Calculated properties

Q: What does DD-RSH-CAM give for an Al interstitial defect in cubic CdS (space group F4̄3m) (remark: the guest may have taken a host atom's site; this charge state isn't settled)?
A: The minimum Al–S interatomic distance in charge state +1 is 2.29 angstrom.